the TaCl4 + CH3Cl abstraction channel of the gas-phase TaCl5 + CH3 reaction was studied in transition-state theory with Eckart tunneling on PW6B95-D3(BJ)//ωB97X-D3(BJ) (remark: not checked against measurements; strong spin-orbit coupling is left out), where its log10 rate constant (cm3 molecule-1 s-1, 100 °C, high-P limit) equals -16.6, its log10 rate constant (cm3 molecule-1 s-1, 200 °C, high-P limit) equals -15.7, its log10 rate constant (cm3 molecule-1 s-1, 300 °C, high-P limit) equals -15.2 and its log10 rate constant (cm3 molecule-1 s-1, 400 °C, high-P limit) equals -14.7.

Within transition-state theory with Eckart tunneling on ωB97M-V//ωB97X-D3(BJ), the gas-phase abstraction CuCl + H → Cu + HCl (remark: not checked against measurements; in ωB97M-V at 300 °C it's limited by collisions, so only an upper bound; overstated, as the saddle lies below the reactants) is found to have a log10 rate constant (cm3 molecule-1 s-1, 100 °C, high-P limit) of -8.7, a log10 rate constant (cm3 molecule-1 s-1, 200 °C, high-P limit) of -8.6, a log10 rate constant (cm3 molecule-1 s-1, 300 °C, high-P limit) of -8.6 and a log10 rate constant (cm3 molecule-1 s-1, 400 °C, high-P limit) of -8.6.

the gas-phase insertion MoH2Cp2 + SiCl2 → MoH(SiHCl2)Cp2 was studied in transition-state theory with Eckart tunneling on PBE0-D3(BJ)//ωB97X-D3(BJ) (remark: the same calculation in ωB97M-V missed its lab check on rates; part of the path wasn't followed, so the barrier may be higher; may be far slower at low pressure), where its log10 rate constant (cm3 molecule-1 s-1, 100 °C, high-P limit) equals -14.7, its log10 rate constant (cm3 molecule-1 s-1, 200 °C, high-P limit) equals -14.7, its log10 rate constant (cm3 molecule-1 s-1, 300 °C, high-P limit) equals -14.7 and its log10 rate constant (cm3 molecule-1 s-1, 400 °C, high-P limit) equals -14.7.

the gas-phase reaction HfCpCl3 + SiH3OH → Hf(OSiH3)Cl3 + CpH (second reactant: a molecular model of a lone silanol, in its smallest model; surface modeled: silica) was studied in transition-state theory with Eckart tunneling on PBE0-D3(BJ)//ωB97X-D3(BJ) (remark: not checked against measurements), where its log10 rate constant (cm3 molecule-1 s-1, 100 °C, high-P limit) equals -23.6, its log10 rate constant (cm3 molecule-1 s-1, 200 °C, high-P limit) equals -21.9, its log10 rate constant (cm3 molecule-1 s-1, 300 °C, high-P limit) equals -20.7 and its log10 rate constant (cm3 molecule-1 s-1, 400 °C, high-P limit) equals -19.9.

Within transition-state theory with Eckart tunneling on r2SCAN-D4//ωB97X-D3(BJ), the gas-phase oxidative addition Ru(CH2CHCHCH2)(CO)2 + NH3 → RuH(CH2CHCHCH2)(NH2)(CO)2 (remark: the same calculation in ωB97M-V missed its lab check on rates; part of the path wasn't followed, so the barrier may be higher; may be far slower at low pressure) is found to have a log10 rate constant (cm3 molecule-1 s-1, 100 °C, high-P limit) of -26.1, a log10 rate constant (cm3 molecule-1 s-1, 200 °C, high-P limit) of -23.5, a log10 rate constant (cm3 molecule-1 s-1, 300 °C, high-P limit) of -21.8 and a log10 rate constant (cm3 molecule-1 s-1, 400 °C, high-P limit) of -20.5.

Within transition-state theory with Eckart tunneling on PBE0-D3(BJ)//ωB97X-D3(BJ), In(CH3)3 + HCOOH → In(HCOO)(CH3)2 + CH4 (gas-phase protonolysis) (remark: the same calculation in ωB97M-V missed its lab check on rates; overstated, as the saddle lies below the reactants) is found to have a log10 rate constant (cm3 molecule-1 s-1, 100 °C, high-P limit) of -10.8, a log10 rate constant (cm3 molecule-1 s-1, 200 °C, high-P limit) of -11.7, a log10 rate constant (cm3 molecule-1 s-1, 300 °C, high-P limit) of -12.2 and a log10 rate constant (cm3 molecule-1 s-1, 400 °C, high-P limit) of -12.5.

Within transition-state theory with Eckart tunneling on PW6B95-D3(BJ)//ωB97X-D3(BJ), the gas-phase formation of CH3Si(CH3)2SiH3 and SiH4 from SiH(CH3)3 and Si2H6 by silylation (remark: not checked against measurements) is found to have a log10 rate constant (cm3 molecule-1 s-1, 100 °C, high-P limit) of -49.9, a log10 rate constant (cm3 molecule-1 s-1, 200 °C, high-P limit) of -42.5, a log10 rate constant (cm3 molecule-1 s-1, 300 °C, high-P limit) of -37.6 and a log10 rate constant (cm3 molecule-1 s-1, 400 °C, high-P limit) of -34.1.

the gas-phase reaction CoCp2 + Si(OH)(NH2)3 → Co(OSi(NH2)3)Cp + CpH (second reactant: a molecular model of a silanol on nitride; surface modeled: silicon nitride) was studied in transition-state theory with Eckart tunneling on r2SCAN-D4//ωB97X-D3(BJ) (remark: not checked against measurements; another of the model's groups binds in the highest saddle, which may lie too low; needs a change of spin, so may be far slower), where its log10 of the high-pressure-limit rate constant (cm³ molecule⁻¹ s⁻¹) at 100 °C on the quartet surface equals -25.7, its log10 of the high-pressure-limit rate constant (cm³ molecule⁻¹ s⁻¹) at 200 °C on the quartet surface equals -23.4, its log10 of the high-pressure-limit rate constant (cm³ molecule⁻¹ s⁻¹) at 300 °C on the quartet surface equals -21.9 and its log10 of the high-pressure-limit rate constant (cm³ molecule⁻¹ s⁻¹) at 400 °C on the quartet surface equals -20.9.